Computed values

PbZn₄SnO₄ (space group P1), (001) face by r2SCAN meta-GGA (remark: on the ZnO side of (001), O next to Zn, H to O) => r²SCAN co-adsorption energy of adjacent H₂O fragments -0.51 eV
Ag₁₆Be₈Ge₇TeO₃₂ (space group C2) by HSE06 hybrid DFT => atomic volume 12 Å³ per atom
Li₂HgBr₄ (space group Fd3̄m) by r2SCAN+rVV10 => modulus of rigidity 8 GPa, elastic modulus (E) 21 GPa
Li₂BaGeTe₄ (space group I4̄2m) by r2SCAN+rVV10 => calculated band gap 0.5 eV
LuNi₄Ag (space group F4̄3m), (111) face by RPBE => RPBE ΔE_ads(*N) -0.67 eV
CuAu-I Ga₀.₅Al₀.₅As by r2SCAN+rVV10 => formation energy -0.5 eV/atom
K₄Ba₄Pt₁₅ (space group R3m), hydrogen at an interstitial site by r2SCAN meta-GGA => change in total cell magnetisation on addition of one hydrogen atom 0.00 μ_B
Na2GeO3 (space group Cmc21) by r2SCAN meta-GGA => ρ_calc 3.36 g/cm^3, ΔE vs. competing phases -60 meV per atom, atomisation energy per atom 4.37 eV/atom [experimental value: density = 3.31 g/cm³ (295 K)]
Mg₉Ni₆Ga₄O₂₁ (space group P1) by HSE06 hybrid DFT => calculated direct gap Eg^dir 4.82 eV, ρ_calc 5.16 g/cm^3, ΔE vs. competing phases 46 meV per atom
OsAs₂Se (space group Pnnm) by HSE06 hybrid DFT => calculated direct gap Eg^dir 1.26 eV, calculated band gap including spin-orbit coupling 0.54 eV
Rb2Cu2HfTe4 (space group P42/mcm) by r2SCAN meta-GGA => net spin moment 0.0 μB per atom
LiLa2CuO2Te2 (space group P-4m2) by r2SCAN meta-GGA => ρ_calc 6.31 g/cm^3, ΔE vs. competing phases 0 meV per atom, atomisation energy per atom 5.25 eV/atom